DFT results

SrO in Pm-3m, at 20 GPa by DFT-LDA -> electron effective mass 0.43 m0 [measured: SrO (Fm-3m) at ambient pressure: electron mass 0.77 m_e (polaron, Hall mobility)]
LaCN$_2$Cl in P2$_1$/m, -3.6% isotropic strain within the (001) plane by DFT-LDA -> electron effective mass 1.14 m0
Li$_3$AuI$_4$ in Amm2 by DFT (PBEsol) -> electron effective mass 0.23 m0
BP in P63/mmc, +0.75% biaxial strain in the (0001) plane by DFT-LDA -> electron effective mass 0.45 m0 [measured: unstrained BP (zincblende, F-43m): electron mass 0.67 m_e (300 K)]
anatase titania by GFN1-xTB (tight binding) (remark: doubtful) -> electron effective mass 1.04 m0 [measured: electron mass 1 m_e (anatase, smallest effective mass, slightly oxygen-deficient)]
ordered Ga$_{0.8}$Al$_{0.2}$As in I-4, +1.5% biaxial strain parallel to (001), zero out-of-plane strain by DFT-LDA -> electron effective mass 0.04 m0
Sb$_7$O$_5$F$_{11}$ in C2, at 5 GPa by r2SCAN meta-GGA -> electron effective mass 1.18 m0
oxammite (C$_2$H$_{10}$N$_2$O$_5$), +1.6% isotropic strain within the (100) plane by r2SCAN+D3(BJ) -> electron effective mass 1.79 m0
MgGa$_2$GeN$_4$ in Pmm2 by r2SCAN meta-GGA -> electron effective mass 0.20 m0
In3Al5PAs7 in Pm by DFT-LDA -> electron effective mass 0.07 m0
C$_3$BrN in P2$_1$/m, at 3 GPa by DFT-LDA -> electron effective mass 0.84 m0
ordered Mg$_{0.75}$Hg$_{0.25}$Te$_{0.25}$Se$_{0.75}$ in Imm2 by DFT (PBEsol) -> electron effective mass 0.14 m0
Sc2VPO8 in I-4m2, at 1.5 GPa by HSE06 hybrid DFT -> electron effective mass 1.51 m0
cesium hexafluoroaurate (CsAuF$_6$) in R-3 by r2SCAN+rVV10+SOC (remark: doubtful: this method may have relaxed the cell to another structure than the given one) -> electron effective mass 2.50 m0
CsPdO6Cl in P312 by r2SCAN meta-GGA -> electron effective mass 2.31 m0
Be2Ge2P3Bi in C2 by HSE06 hybrid DFT -> electron effective mass 0.30 m0